## NbLi7 in Fm-3m
PET-OMat-S (machine-learned potential) results
remark: doubtful: the cell is unstable against strain in DFT
shear modulus (VRH average): 10.10 GPa
Young's modulus (Voigt–Reuss–Hill average): 26.44 GPa
c11: 27.87 GPa
c12: 20.69 GPa
c44: 19.53 GPa
Poisson's ratio ν_H in the Hill approximation: 0.309

## Al2As2Ga3N3 in Cm
SevenNet-l3i5 (machine-learned potential) results
shear modulus (VRH average): 34.49 GPa
Young's modulus (Voigt–Reuss–Hill average): 90.66 GPa
Poisson's ratio ν_H in the Hill approximation: 0.314
Vickers hardness predicted by an empirical model: 5.207 GPa
v_L (polycrystal): 5.054 km/s
isotropic aggregate V_S: 2.630 km/s

## copper indium gallium oxide Cu2InGaO4 in R-3m
SevenNet-l3i5 (machine-learned potential) results
shear modulus (VRH average): 42.83 GPa
Young's modulus (Voigt–Reuss–Hill average): 116.7 GPa
c11: 175.2 GPa
c12: 90.65 GPa
c13: 107.5 GPa
c33: 395.4 GPa

## Al2GaIn3N5P in Cm
PET-MAD-S 1.6 (machine-learned potential) results
shear modulus (VRH average): 67.86 GPa
Young's modulus (Voigt–Reuss–Hill average): 175.5 GPa
Poisson's ratio ν_H in the Hill approximation: 0.293
Vickers hardness predicted by an empirical model: 10.25 GPa
v_L (polycrystal): 6.473 km/s
isotropic aggregate V_S: 3.501 km/s

## Hf2AuAs4 in P-4m2
PET-MAD-S 1.6 (machine-learned potential) results
shear modulus (VRH average): 26.17 GPa
Young's modulus (Voigt–Reuss–Hill average): 72.86 GPa
c11: 170.0 GPa
c12: 96.57 GPa
c13: 84.18 GPa
c33: 147.2 GPa

## nickel beryllium zinc sulfide NiBeZn2S4 in I-42m
PET-OMat-S (machine-learned potential) results
shear modulus (VRH average): 26.59 GPa
Young's modulus (Voigt–Reuss–Hill average): 70.86 GPa
c11: 101.1 GPa
c12: 59.28 GPa
c13: 57.31 GPa
c33: 87.21 GPa

## magnesium beryllium zinc sulfide Mg2Be2Zn3S7 in Cm
MACE-MPA-0 (machine-learned potential) results
shear modulus (VRH average): 31.04 GPa
Young's modulus (Voigt–Reuss–Hill average): 81.08 GPa
Poisson's ratio ν_H in the Hill approximation: 0.306
v_L (polycrystal): 6.069 km/s
isotropic aggregate V_S: 3.208 km/s
θ_D^el: 399.0 K

## vanadium molybdenum carbide V3MoC4 in Imma
MACE-MPA-0 (machine-learned potential) results
shear modulus (VRH average): 182.6 GPa
Young's modulus (Voigt–Reuss–Hill average): 465.7 GPa
highest zone-center phonon frequency of the computed cell: 610.6 cm^-1
energy difference ΔE with respect to the P4/mmm ordered configuration: -4.153 meV atom⁻¹
Poisson's ratio ν_H in the Hill approximation: 0.275
v_L (polycrystal): 9.463 km/s